First-principles data

Q: What does harmonic transition-state theory on r2SCAN+rVV10//rev-vdW-DF2 give for the surface reaction Si₃H₈(ad) → SiH₃SiH₂(ad) + SiH₃(ad) on Si-terminated Mo₃Si(110) after deposition of 8.9 Si atoms/nm² (in-plane cell area 1.35 nm²) (remark: the same calculation in rev-vdW-DF2 missed its lab check on clean surfaces' barriers)?
A: The log10 of the forward rate constant in s⁻¹ (200 °C) is 4.4, the log10 of the forward rate constant in s⁻¹ (300 °C) is 5.6, the log10 of the forward rate constant in s⁻¹ (400 °C) is 6.5, the log10 of the backward rate constant in s⁻¹ (300 °C, per site at unit coverages) is -6.7 and the log10 of the reaction probability per collision from the gas (300 °C) is -6.2.

Task: estimate the PBEsol at r2SCAN's lattice result for the complex formed by a substitutional oxygen impurity at the phosphorus site and a substitutional tin impurity at the indium site in zincblende indium monophosphide (F4̄3m) (charge 0, C3v symmetry, local vibrational mode: the 2nd highest of 2, in a phonon gap) (remark: its lab check passed, but had no case like this).
Answer: harmonic wavenumber (64-site cell, one k-point) 175 cm-1

Task: estimate the PBEsol on HSE06 geometries result for Y on Zr's site next to interstitial H in ZrSiO4 (I41/amd) (charge -1, spin 1/2, about C1 symmetry, nucleus: H with 1 O at 0.98 Å and 1 Zr at 2.55 Å, part of the defect, 2.55 Å from the atom with the most spin) (remark: this charge is never the stable one).
Answer: isotropic ¹H hyperfine coupling a 6.36 MHz, axial ¹H hyperfine coupling b (A∥ = a + 2b) 3.22 MHz and net spin on the atom (in its Voronoi cell) 0.015 electrons

Q: What does r2SCAN+rVV10 give for BeO (wurtzite), Mg content 25% of cation sites (zero external stress, single Be₃₆Mg₁₂O₄₈ SQS cell, concerted ferroelectric switching via layered hexagonal geometry)?
A: The volume per cation site (at the transition state) is 16.73 Å³, the c/a ratio (at the transition state) is 1.634 and the calculated band gap (at the transition state) is 5.51 eV.

Task: estimate the optB88-vdW on rev-vdW-DF2 geometries result for an ordered monolayer of the amine C18H39N (R-NH2 → RNH2*, R = octadecyl) on clean AlN(101̄0) surface (areal density 4.32 nm⁻², 2-molecule supercell) (remark: this kind of calculation missed its lab check; such changes were mostly too negative; protons moved, so the layer isn't quite the equation's product).
Answer: change in work function on coating (the step in the vacuum level, with no band bending) -0.49 eV

Q: What does r2SCAN give for an O atom (bonded to 2 In and 1 Ga at 1.88 to 2.19 Å) in a-In-Ga-O (cation ratio In:Ga = 1:2) (defect-free, melt-quenched sample 7) (remark: such values missed their lab check; a learned potential made the glass)?
A: The quadrupole coupling C_Q of ¹⁷O is 4.35 MHz and the field-gradient asymmetry η is 0.12.

Task: estimate the PBEsol on r2SCAN+rVV10 geometries result for a theta-Al₂O₃ (010) slab model (space group C2/m, 12 cation layers, no substrate) (bare slab, Miller indices for a 11.8 × 2.9 × 5.6 Å cell) (remark: not checked against measurements).
Answer: surface energy (mean of both faces) 1.77 J/m², energy relative to the bulk α (corundum, R-3c) phase 389.4 meV per cation and magnitude of the difference between its faces' vacuum levels 0.00 eV

Q: What does r2SCAN+rVV10 give for Mg-alloyed rock-salt CaO containing 1 Mg in place of Ca per 16 formula units (at equilibrium lattice parameters) (remark: not checked against measurements)?
A: The energy relative to 0.937 rock-salt CaO + 0.063 rock-salt MgO is 48.9 meV per formula unit.

Task: estimate the DD-RSH-CAM result for a substitutional boron impurity at the strontium site in orthorhombic strontium bismuth tantalum oxide (Cmc2₁).
Answer: distance from the B atom to its nearest neighbour, O (charge +1) 1.35 Å and displacement of the B atom from the lattice site (charge +1) 1.64 Å

Task: estimate the transition-state theory on PBEsol result for isolated Nb(ads) at step B (triangular microfacet) of Pt(111) (remark: the same calculation in r2SCAN+rVV10 missed its lab check on barriers; the adatom is metastable, as it's lower once it enters or rearranges the surface; the prefactor is assumed, and may be tenfold off; only a scale, as the barrier is under 3 kT).
Answer: rate per path of descending the step by exchange (100 °C) 2.7e+11 s⁻¹, rate per path of descending the step by exchange (250 °C) 5.9e+11 s⁻¹ and rate per path of descending the step by exchange (400 °C) 9e+11 s⁻¹

Q: What does rev-vdW-DF2 give for an ordered monolayer of the thiol C4H10S (R-SH → RS* + H*, R = butyl, H* on a surface anion) on bare tetragonal SrTiO3(001), TiO2-ended (areal density 3.3 nm⁻², 1-molecule supercell) (remark: not checked against measurements)?
A: The reaction energy per molecule (from the uncoated surface and the gas, negative if favourable) is -1.29 eV and the reaction energy per area (from the uncoated surface and the gas, negative if favourable) is -4.3 eV/nm².

Q: What does transition-state theory with Eckart tunneling on PBE0-D3(BJ)//ωB97X-D3(BJ) give for the gas-phase protolysis Rh(hfac)(CO)2 + CH3CH(CH3)OH → Rh(CH3CH(CH3)O)(CO)2 + Hhfac (Hhfac: hexafluoroacetylacetone (enol), hfac: hexafluoroacetylacetonate) (remark: the same calculation in ωB97M-V missed its lab check on rates; a lower saddle may exist)?
A: The log10 of the rate constant in cm³ molecule⁻¹ s⁻¹ (100 °C, high-pressure limit) is -34.5, the log10 of the rate constant in cm³ molecule⁻¹ s⁻¹ (200 °C, high-pressure limit) is -30.5, the log10 of the rate constant in cm³ molecule⁻¹ s⁻¹ (300 °C, high-pressure limit) is -27.9 and the log10 of the rate constant in cm³ molecule⁻¹ s⁻¹ (400 °C, high-pressure limit) is -26.0.

Task: estimate the r2SCAN+rVV10 result for WF₆ adsorbate on the clean (110) face of rutile-structured GeO₂ (not dissociated, surface concentration 0.93E14 cm-2) (remark: partly dissociated, with a bond stretched by over 18%).
Answer: deformation energy of the surface 1.31 eV, deformation energy of the adsorbate 3.70 eV, interaction energy of the deformed adsorbate and surface -6.02 eV and nonlocal dispersion term of the adsorption energy -0.46 eV

Task: estimate the r2SCAN result for a Zn atom (bonded to 4 O; 3.32 Å from the defect) at an O vacancy with one H 2.1 Å away (charge -1; as H on metal; the missing O was bonded to 1 In and 3 Zn; the metals nearest to the vacant site are Zn at 1.6 Å, Zn at 1.9 Å, In at 2.0 Å, Zn at 2.7 Å and Zn at 3.3 Å) in amorphous indium gallium zinc oxide with an atomic ratio of In:Ga:Zn = 3:1:1 (remark: not checked against measurements; a learned potential made the glass; it may ionize in a larger cell; metals trap two of the electrons, and in HSE06 such forms are almost never as stable as charge +1; without the cell's charged background, about 0.2 eV higher per unit of positive charge; with the core hole its sign may differ).
Answer: initial-state Zn 1s binding-energy shift (relative to its element's mean in the defect-free film) 0.24 eV and initial-state Zn 1s binding-energy shift (relative to the same atom without the defect) 0.26 eV

Q: What does optB86b-vdW on r2SCAN geometries give for vacancy-mediated migration of tantalum in OsAl (Pm3̄m) (from substitutional Ta on the Os sublattice plus an Os vacancy, the most stable pair having Ta on an Al site) (remark: the same calculation in r2SCAN missed its lab check; an upper bound)?
A: The activation energy of diffusion at a fixed vacancy concentration is 2.56 eV.

Q: What does r2SCAN give for N on O's site next to Si on Hf's site in HfO2 (Pca21) (charge +1, at a 3-fold site of O, C1 symmetry, local vibrational mode: the 2nd highest of 3, mainly a stretch of O-Si)?
A: The share of the mode's kinetic energy (on an O 1.66 Å from the defect's Si) is 0.56, the share of the mode's kinetic energy (on the defect's Si) is 0.23, the share of the mode's kinetic energy (on an O 1.71 Å from the defect's Si) is 0.08 and the share of the mode's kinetic energy (on an O 1.67 Å from the defect's Si) is 0.04.

Q: What does r2SCAN give for AlP (aluminum monophosphide) (F4̄3m) (under uniaxial tension along [111], all other stress components relaxed) (remark: not checked against measurements)?
A: The engineering tensile strain at the peak stress is 17.5 %.

Q: What does ωB97M-V/SMD//B3LYP-D4 give for the intermediate in the aqueous cleavage of the Si-Si bond of Si(OH)-Si at a corner of a ten-atom cage cut from silicon and capped with H, as on a (111) face (a cluster model of silicon) by HF with H3O⁺ (3 further explicit waters, etchant at 1 mol/L, its parts already together, associative path; at this point: adduct)?
A: The Si-Si Wiberg bond order (bond to the leaving group) is 0.94, the intrinsic atomic orbital charge on the central Si is 0.69 e, the intrinsic atomic orbital charge on the leaving Si is 0.18 e and the Si-F Wiberg bond order (new bond) is 0.34.

Q: What does r2SCAN give for an O atom (neighbours Zn at 1.87 Å (which has 3 O), Zn at 2.02 Å (4 O), Zn at 2.08 Å (4 O), In at 2.26 Å (5 O); 1.49 Å from the defect) at an O vacancy (charge +2; the missing O was bonded to 1 In and 3 Zn; nearest metals Zn at 2.1 Å, Zn at 2.1 Å, In at 2.5 Å, Zn at 2.8 Å and In at 3.3 Å) in a-In-Zn-O (cation ratio In:Zn = 1:3) (remark: not checked against measurements; a learned potential made the glass; without the cell's charged background, about 0.2 eV higher per unit of positive charge; with the core hole its sign may differ)?
A: The initial-state O 1s binding-energy shift (relative to its element's mean in the defect-free film) is 1.10 eV and the initial-state O 1s binding-energy shift (relative to the same atom without the defect) is 0.91 eV.

Task: estimate the rev-vdW-DF2 result for COOH on C₂H₅/Ru(101̄5) at a precoverage of 5.9 C₂H₅/nm² (in-plane cell area 1.35 nm²) (remark: this method missed its lab check on clean surfaces; the layer rearranges into a higher form than its reference, and a lower one may exist; the layer has a lower arrangement that the search missed; the search may have missed a lower arrangement of the layer).
Answer: formation energy (against H2O(g), CH4(g) and H2(g)) 1.38 eV and change in adsorption energy from the clean surface (positive if weaker) 0.61 eV

Q: What does r2SCAN + transition-state theory with a kT/h prefactor give for a regular Si-O bond near the SiO₂/Si(001) interface (0.7 Å into the amorphous SiO2 from interface 1, total charge 0, reaction: among the atoms of Si-O + HCl, a step that breaks Cl-H and forms Si-Cl and O-H) (remark: one path at one site in one model; a more direct path may be much lower; not checked against measurements)?
A: The log10 of the zero-point-corrected forward rate per second (at 125 °C) is -9.0, the log10 of the zero-point-corrected forward rate per second (at 400 °C) is 0.2, the log10 of the zero-point-corrected reverse rate per second (at 125 °C) is 10.9 and the log10 of the zero-point-corrected reverse rate per second (at 400 °C) is 12.0.

Task: estimate the r2SCAN+rVV10 result for one Ar atom in amorphous InGaZnO4 (at one cell's bottleneck, in a ring of 1 Ga, 2 In, 2 Zn and 5 O atoms, centred 1.79 Å from the nearest atom of the undisturbed glass, closest contact Ar to In 2.54 Å, at the transition state) (remark: a learned potential made the glass; bonds of the glass change; one of the path's saddles is unconfirmed, so the barrier may be too low; a lower path may be missing).
Answer: harmonic wavenumber of the guest with the glass held still (highest mode) 270 cm-1 and harmonic wavenumber of the guest with the glass held still (2nd highest mode) 240 cm-1

Task: estimate the RPBE result for a single Zn adatom at an A step (with a square microfacet) of Cu(111) (remark: the same calculation in r2SCAN+rVV10 missed its lab check on metal adatoms).
Answer: adsorption energy at the step's foot, from the free atom (negative if bound) -1.086 eV

Q: What does r2SCAN give for an In atom (neighbours O at 2.08, 2.10, 2.11, 2.14 and 2.63 Å; H at 1.98 Å; nearest metal In at 3.31 Å; 1.98 Å from the defect) at an O vacancy holding two H (charge +2; as one H on metal and a hydroxyl; the missing O was bonded to 3 In and 1 Zn; nearest metals In at 2.1 Å, In at 2.1 Å, In at 2.6 Å, Zn at 2.9 Å and In at 3.2 Å) in a-In-Zn-O (cation ratio In:Zn = 2:1) (remark: not checked against measurements; a learned potential made the glass; without the cell's charged background, about 0.2 eV higher per unit of positive charge; with the core hole its sign may differ)?
A: The initial-state In 1s binding-energy shift (relative to its element's mean in the defect-free film) is -0.06 eV and the initial-state In 1s binding-energy shift (relative to the same atom without the defect) is 0.51 eV.

Task: estimate the r2SCAN+rVV10 result for the hydrogen interstitial (H_i) in the vicinity of the monolayer WSe₂/a-Al₂O₃ interface (3.3 Å into the amorphous Al2O3 from interface 2, bonded to 1 O at charge +1, bonded to 2 Al at charge -1, Fermi level at the VBM of monolayer WSe2, against H2 molecules) (remark: one site in one model; not checked against measurements).
Answer: formation energy (charge -1) 1.17 eV

Task: estimate the TASK on r2SCAN geometries result for β-Ga2O3 (C2/m) with V on 4.17% of the Ga sites (1.6×10²¹ cm⁻³) (periodic array of neutral dopants, site beside 6 O, at the undoped r2SCAN lattice, site symmetry m, no spin-orbit coupling) (remark: not checked against measurements).
Answer: shift of the valence band edge on doping (aligned at the host's cores) -0.014 eV, spectral weight kept by the valence band edge 99 %, share of the valence band edge on V 0.1 %, spin splitting of the valence band edge (minority minus majority) -0.007 eV, shift of the conduction band edge on doping (aligned at the host's cores) 0.117 eV and spectral weight kept by the conduction band edge 97 %

Task: estimate the rev-vdW-DF2 result for a bilayer of BiTeCl (Cl-Bi-Te from the bottom) on BiTeCl (Te-Bi-Cl from the bottom) in AbC CaB stacking (site order: bottom to top, uppercase = anion) (remark: not checked against measurements; sensitive to the choice of valence shells).
Answer: energy relative to AbC AbC stacking 86.52 meV per unit cell and interlayer spacing between the facing atomic planes 3.573 Å

Q: What does r2SCAN give for a substitutional tin impurity at the aluminum site in IrAl (Pm3̄m) (remark: not checked against measurements; the ideal crystal is unstable in this method)?
A: The solution energy (against bulk Sn and bulk Al) is 3.38 eV.

Q: What does PBEsol ΔSCF on r2SCAN+rVV10 geometries give for a C atom (bonded to 3 H and C) of intact adsorbed BuNH2 on amorphous SiO₂ with a surface fluorine density of 4.1 nm⁻² (surface concentration Γ = 0.69 nm⁻²) (remark: its lab check passed, but had no case like this; one small patch, and a learned potential made the glass; the surface is metastable, as it has a lower form)?
A: The core-level C 1s binding energy (from the vacuum level of the adsorbate-free surface, calibrated to one measured line) is 290.76 eV.

Q: What does r2SCAN give for a Ga atom (bonded to 4 O; 3.25 Å from the defect) at an O vacancy holding two H (charge 0; as two H on metals; the missing O was bonded to 2 In and 2 Zn; nearest metals Zn at 1.8 Å, In at 2.2 Å, In at 2.4 Å, Zn at 2.6 Å and Ga at 3.3 Å) in amorphous In-Ga-Zn oxide (In:Ga:Zn = 1:1:2) (remark: not checked against measurements; a learned potential made the glass; with the core hole its sign may differ)?
A: The initial-state Ga 1s binding-energy shift (relative to its element's mean in the defect-free film) is 0.07 eV and the initial-state Ga 1s binding-energy shift (relative to the same atom without the defect) is 0.15 eV.

Q: What does r2SCAN give for a lithium interstitial defect in zincblende gallium monoarsenide (F4̄3m) (charge +1, Td symmetry, local vibrational mode: the only one, 3-fold degenerate)?
A: The harmonic wavenumber is 377 cm-1, the harmonic wavenumber (64-site cell, one k-point) is 376 cm-1 and the harmonic wavenumber (⁶Li in place of ⁷Li at the defect's Li) is 404 cm-1.

Task: estimate the RPBE//rev-vdW-DF2 result for the reaction Ir(acac)3* → Ir(CH₃C(O)CC(CH₃)O)(acac)2* + H* on Ir(211) precovered with 5.5 O per nm² (1.82 nm² cell, acac: acetylacetonate) (remark: the layer rearranges into a higher form than its reference, and a lower one may exist; the search may have missed a lower arrangement of the layer; any barrier to entering the layer is left out).
Answer: energy of the transition state relative to the gas-phase reactant 2.60 eV